Ruthenium incorporated on the palladium sublattice in L12 Pd$_3$Fe [Pm$\bar{3}$m, No. 221] (1 out of 24) was studied in SevenNet-l3i5 (machine-learned potential), where its substitution energy equals 0.80 eV.